Calculated properties

| compound | method | remark | result |
|---|---|---|---|
| amorphous Ge22S78 | a learned potential | - | specific mass 2.265 g cm⁻³; number density 33.281 atoms/nm³; average number of nearest neighbors per atom 2.445 |
| amorphous AsSbTeSe (atomic ratio As:Sb:Te:Se = 17:13:26:44) | r2SCAN+rVV10 | a learned potential made the glass; this method failed its lab check; its conductivities tend to be low | κAF(600 K) 0.150 W/m·K |
| amorphous La–Si–Al–O–N (14.1 at.% La, 13.3 at.% Si, 11.7 at.% Al, 51.7 at.% O and 9.1 at.% N) | r2SCAN+rVV10 | a learned potential made the glass | Cahill-Watson-Pohl minimum thermal conductivity at room temperature 0.94 W/m·K; high-temperature limit of the Cahill-Pohl minimum thermal conductivity 1.1 W/m·K; speed of sound (longitudinal) 5.53 km s⁻¹; shear wave velocity 2.81 km s⁻¹ |
| amorphous Hf93Ge7 oxide | r2SCAN+rVV10 | a learned potential made the glass | harmonic lattice specific heat CV at 100 K 0.118 J/g·K; harmonic lattice specific heat CV at 150 K 0.175 J/g·K; harmonic lattice specific heat CV at 200 K 0.219 J/g·K; harmonic lattice specific heat CV at 250 K 0.253 J/g·K; harmonic lattice specific heat CV at room temperature 0.278 J/g·K; harmonic lattice specific heat CV at 400 K 0.310 J/g·K |
| amorphous Si–B–O–N (38.4 at.% Si, 4.3 at.% B, 5.7 at.% O and 51.6 at.% N) | r2SCAN+rVV10 | a learned potential made the glass | ε∞ 3.91; ε_static 7.75 |
| amorphous Al30Ge5.1B3.9O61 | r2SCAN+rVV10 | a learned potential made the glass | specific mass 3.41 g cm⁻³ |
| amorphous Si71Al29 oxide | a learned potential | - | specific mass 2.320 g cm⁻³; number density 69.454 atoms/nm³; mean cation coordination number 4.041 |
| amorphous B25Si8Mg6.8O60.2 | r2SCAN+rVV10 | a learned potential made the glass | harmonic lattice specific heat CV at 100 K 0.311 J/g·K; harmonic lattice specific heat CV at 150 K 0.473 J/g·K; harmonic lattice specific heat CV at 200 K 0.616 J/g·K; harmonic lattice specific heat CV at 250 K 0.741 J/g·K; harmonic lattice specific heat CV at room temperature 0.848 J/g·K; harmonic lattice specific heat CV at 400 K 1.02 J/g·K |